First-principles data

| formula | symmetry | system | functional | result |
|---|---|---|---|---|
| iridium | Fm$\bar{3}$m, #225 | Se on Ir's site at the top of the slip by 1/6[11-2] on (111) | r2SCAN | Bader charge of Se (on the site nearest the fault plane) 0.12 e; distance from Se to its nearest atom (on the site nearest the fault plane) 2.493 Å; Bader charge of Se (far from the fault) 0.14 e; distance from Se to its nearest atom (far from the fault) 2.551 Å; relaxation volume (far from the fault) 3.4 Å³ |
| 2H-tungsten diselenide | P6$_3$/mmc, #194 | Mo replacing W (MoW), 2H polytype, experimental lattice constants, charge state 0 | r2SCAN | Bader charge of Se (mean over 6 atoms 2.5 Å from the defect's centre) -0.53 e; Bader charge of W (mean over 6 atoms 3.3 Å from the defect's centre) 1.08 e; Bader charge of Se (mean over 3 atoms 4.1 Å from the defect's centre) -0.54 e |